Computed values

According to MACE-MPA-0 (machine-learned potential), CrCo5 (Cmmm) has a volume of 10.8 Å³ per atom.

At the r2SCAN level, FeTi2Si2 (P4/mbm) shows a net magnetic moment of 0.38 μB per atom.

At the rVV10 level, PtCoBr₆ (C2/m, monoclinic) (ferromagnetic (001) planes stacked antiferromagnetically) shows a largest spin moment on one atom of 2.420 μB and an energy relative to the ferromagnetic start of -6.90 meV per Co atom.

According to SevenNet-l3i5+D3(BJ) (machine-learned potential), AlGa₂InSb₄ (Aem2, orthorhombic) has a formation energy of -0.07 eV per atom.

According to PET-MAD-S 1.6 (machine-learned potential), AlGeSb (P3̄m1, trigonal) (remark: without LO-TO splitting) has a highest zone-center phonon frequency of 407 cm⁻¹.

According to r2SCAN, Si₅Ge₄Sn (Imm2, orthorhombic) (external pressure of 4 GPa) has a volume of 21.4 Å³ per atom.

At the SevenNet-l3i5 (machine-learned potential) level, CoNbSi (F4̄3m, cubic) shows a volume of 15.1 Å³ per atom.

At the r2SCAN level, CuMnV₁₀Si₄ (I4̄2m, tetragonal) shows a lattice constant a of 6.554 Å, a lattice constant c of 9.323 Å, a density of 6.138 g/cm³, a mean distance to the nearest neighbour of 2.363 Å, a shortest distance from V to its first shell of neighbours of 2.215 Å and a longest distance from V to its first shell of neighbours of 2.898 Å.

At the HSE06 level, FeLu₂LiO₆ (R3̄, rhombohedral) (UUD spin structure) shows a net magnetic moment of 0.10 μB per atom.

At the optB88-vdW level, SrPdAl2 (P21/m) shows a density of states within about 0.4 eV of the Fermi level of 0.470 states/eV per atom.

According to EAM (force field), NiPd₄Co₄ (I4/mmm, tetragonal) (remark: without LO-TO splitting) has a highest zone-center phonon frequency of 238 cm⁻¹.

According to PET-OMat-S (machine-learned potential), Ga₄ZnPd₃Sr₂ (P4̄m2, tetragonal) has a volume of 20.7 Å³ per atom.

According to PBEsol, Ta₂TiGe₆ (C222, orthorhombic) (+0.8% [001] uniaxial strain) (remark: doubtful) has an energy relative to the unstrained cell of 0.953 meV/atom.

At the r2SCAN level, Ta₂Ru₂C₃ (C2/m, monoclinic) shows an elastic Debye temperature of 464.2 K.

According to WC, Ga₃In₂As₅ (Imm2, orthorhombic) ((001) biaxial strain, ε∥ = +3%, ε⊥ = 0) has an energy relative to the unstrained cell of 18.37 meV/atom and a mean in-plane stress, positive in tension of 3.586 GPa.

At the HSE06 level, Fe₂Y₃B₂N₃ (I4/mmm, tetragonal) (ferromagnetically ordered) shows a net magnetic moment of 0.30 μB per atom.